First-principles data

With HSE06@PBE, we obtain for a neutral silicon vacancy (site 2 of 2) in ordered Ge0.25Si0.75O2 (space group C2) (supercell of 24 atoms) a theoretical widest DOS gap near the Fermi level EF of 2.731 eV, a theoretical energy gap between occupied and unoccupied states of 2.436 eV, a net spin magnetic moment per cell of 4 Bohr magnetons and a highest spin magnetic moment among all atomic sites of 0.588 Bohr magnetons.
Calculations on the (110) surface of 3C-SiC (space group F-43m) (4.7 Å film, hydrogen-capped) with RPBE yield an electron affinity (EA) of 2.25 eV.
Calculations on Al2Ni (space group P-3m1) with PBEsol yield a cell parameter a of 2.781 angstrom, a cell parameter along the c axis of 6.053 angstrom, a mass density of 4.614 g/cc, a mean distance to the closest neighbouring atom of 2.453 angstrom and a shortest interatomic distance of 2.453 angstrom.
Calculations on the (11-20) surface of NaCrSe2 (space group R-3m) (3.7 Å film) with PBEsol yield a workfunction of 4.01 eV.
Calculations on a (100)-oriented HInO2 surface (space group Pmn21) (film thickness 9.8 Å) with SevenNet-0+D3(BJ) (machine-learned potential) yield an E_surf of 1.31 J/m^2.
With revPBE, we obtain for a neutral carbon vacancy (next to 3 Si and 1 Ti) in TiSiC2 (space group P63mc) (supercell size: 32 atoms, reference: pure elements) (remark: doubtful: it includes the strain energy of another functional's geometry) an E_f of 2.07 eV.
With PBE, we obtain for rocksalt CrN (remark: not the ground state) a net spin moment of 1.05 μB/atom.
Calculations on a 2D slab of ZnPbCl6 with r2SCAN yield an ionization potential of 8.35 eV.
Calculations on Ga2Al2NAsP2 (space group Cm) with MACE-MPA-0 (machine-learned potential) yield a volume per atom of 18.4 Å³ per atom.
With PBE, we obtain for a (110)-oriented chalcopyrite-type LiPN2 surface (film thickness 6.4 Å) an E_surf of 1.82 J/m^2.
Calculations on bromine substituting for chlorine in antiperovskite Na3OCl (sublattice concentration 1/8) with r2SCAN yield a ΔE_sub of 0.26 eV.
With PBE, we obtain for In5Al2P6As (space group Imm2) a formation energy per atom of -0.33 eV atom⁻¹.
Calculations on a (100)-oriented MgCu2SnSe4 surface (space group C2/m) (film thickness 12.6 Å) with PBE yield a near-Fermi-level density of states (DOS, window half-width ≈ 0.2 eV) of 0.393 states/eV per atom.
Calculations on a (010)-oriented CoFe surface (space group Cmmm) (film thickness 11.9 Å) with EAM (force field) yield an E_surf of 1.77 J/m^2.
Calculations on a neutral silicon vacancy (next to 4 Co) in Co2NiSi6 (space group I4/mmm) (supercell size: 45 atoms, reference: pure elements) with MACE-MPA-0 (machine-learned potential) yield an E_f of 2.00 eV.
With PBE, we obtain for GaAl5P2As4 (space group Cm) (remark: without LO-TO splitting) a highest optical phonon frequency at Γ of 403 1/cm.
With LDA+U, we obtain for FeOCl (space group Pmmn) a net spin moment of 1.67 μB/atom.
With PBEsol, we obtain for Mg substituting for Al in wurtzite AlN (space group P63mc) (1 in 18) a ΔE_sub of 3.42 eV.
With PBE, we obtain for a (010)-oriented CoNiB2 surface (space group Amm2) (film thickness 8.8 Å) an E_surf of 2.70 J/m^2.
With PBEsol, we obtain for a (110)-oriented GaSb surface (film thickness 4.3 Å) a mean distance to the closest neighbouring atom of 2.606 angstrom, an extent of the slab's atomic coordinates along the surface normal of 2.753 angstrom and a shortest interatomic distance of 2.606 angstrom.
With PBEsol, we obtain for a 2D slab of NbWS2Se2 (space group Pm) (2-layer slab) a near-Fermi-level density of states (DOS, window half-width ≈ 0.2 eV) of 0.408 states/eV per atom.
Calculations on nitrogen substituting for oxygen (site 4 of 4) in mullite-type Bi2Al4O9 (sublattice concentration 1/18) with PBEsol yield a theoretical widest DOS gap near the Fermi level EF of 1.402 eV and a theoretical energy gap between occupied and unoccupied states of 0.304 eV.
Calculations on a 2D slab of VS2 (space group R-3m) (1-layer slab) with PBE+D3(BJ) yield a formation energy per atom of -0.87 eV atom⁻¹.
Calculations on Ba3Zr2HfO9 (space group P-3m1) with HSE06@PBE yield a theoretical widest DOS gap near the Fermi level EF of 5.078 eV and a theoretical energy gap between occupied and unoccupied states of 5.078 eV.